Simulation summary

formula	space group	theory	real part ε1 of the complex permittivity for 633 nm light	optical dielectric constant (imaginary part, 633 nm)
Sc2Zn6Si3	P-62m	r2SCAN meta-GGA	14	30
Ge3 Pd4 Sn1 Y2	No. 115	r2SCAN meta-GGA	-7.1	11
As2 V3	No. 83	r2SCAN meta-GGA	5.7	19
Ag8ZnGa2	C2/m	r2SCAN meta-GGA	-18	12
Ag2 Au3 Ga2	No. 12	r2SCAN meta-GGA	-20	19
alpha-ThSi2-type LaGe₂	-	r2SCAN meta-GGA	-3.4	18
Pd1 Pt1	No. 59	r2SCAN meta-GGA	-21	21
B1 Co1 Re1	No. 62	r2SCAN meta-GGA	-3.0	38